First-principles data

Calculations on AlCo2Fe2 (R-3m, No. 166) with r²SCAN yield a net magnetic moment μ of 1.64 Bohr magnetons per atom.